First-principles data

InAl3Ga2N6 (Cm) | PBE+D3(BJ) (remark: doubtful: it includes the strain energy of another functional's geometry) | energy of mixing from InGa5N6 and InAl5N6 in the Cm structure: 3.369 meV/atom